compound  space group  functional  remark  result
CuS2C2O6F6  P-1  vdW-DF2  -  maximum local spin moment 0.681 μ_B
MnRuCoSn  F-43m  HSE06  doubtful: it includes the strain energy of another functional's geometry  formation energy from the elements -0.2 eV atom⁻¹